First-principles data

| Crystal | System | Method | Shortest Mn-Mn distance within the cluster [Å] | Shortest distance to a surface Rh atom [Å] | Net Bader charge on the cluster [e] | Net Hirshfeld spin moment on the cluster [μB] | Adhesion energy against the free cluster frozen in this shape (positive if bound) [eV] |
|---|---|---|---|---|---|---|---|
| Mn5 cluster on Rh(111) | minimum-energy piled-up or vertical arrangement | PBEsol | 2.31 | 2.42 | 1.71 | 5.2 | 12.25 |